At the DFT-r2SCAN level, monoclinic ordered Sr0.5Ca0.5F2 (P21/m) shows a volume of 14 Å³/atom.

According to DFT-r2SCAN, monoclinic Na7Fe2O6 (sodium iron oxide) (P21/m) has a volume of 13 Å³/atom.

At the HSEsol level, orthorhombic CuPS (Cmc21) shows a volume of 17 Å³/atom.

At the DFT-r2SCAN level, Heusler Ru2TiGa (Fm-3m) shows a volume of 14 Å³/atom.

At the DFT-r2SCAN level, Na2V3O6 (Cm) shows a volume of 11 Å³/atom.

According to r²SCAN+U, cubic SrMn2UO6 (strontium manganese uranium oxide) (Fm-3m) has a volume of 16 Å³/atom.

According to DFT-r2SCAN, NaPd3B (P6/mmm) has a volume of 15 Å³/atom.

According to DFT-PBE, orthorhombic Ti5Cu7B8 (titanium copper boride) (Pmmm) has a volume of 10 Å³/atom.